First-principles data

* thorium oxide selenide (space group P4/nmm, #129), (001) face: PET-MAD, on structures that it relaxed and DFT didn't (remark: on (001), nearest to Se and Th) MLIP activation barrier E$_{a}$ for H$_{2}$O dissociation from the gas phase at MLIP-optimized geometries 0.60 eV, energy barrier for H$_{2}$O(ads) dissociation from a machine learning force field (MLFF), with structures optimised by the same model 1.44 eV, transition-state energy for H$_{2}$O dissociation (MLIP energies and geometries) 0.60 eV, MLIP energy of adjacent coadsorbed H$_{2}$O fragments (MLIP-relaxed structures) 0.43 eV